Calculated properties

| crystal | symmetry | case | theory | result |
|---|---|---|---|---|
| SrY2Te4 | P2/m | - | DFT-r2SCAN | volume 37.2 Å3/atom |
| SrS$_3$ | P$\bar{4}$2$_1$m | - | DFT-HSE06 | calculated minimum direct band gap 2.645 eV; polycrystalline shear modulus in the Voigt-Reuss-Hill approximation 24.12 GPa; Young's modulus (Voigt–Reuss–Hill average) 60.21 GPa; C11 71.08 GPa; C12 42.07 GPa; C13 16.56 GPa |
| Al4Se4TeS | Pmm2 | +3% biaxial strain in the (100) plane, other dimensions held | DFT-PBEsol | strain-induced change in total energy 9.011 meV/atom; average in-plane normal stress (+ tensile, − compressive) 1.738 GPa |
| TaRe3Se6Te2 | P-6m2 | - | rev-vdW-DF2 | volume 22.3 Å3/atom |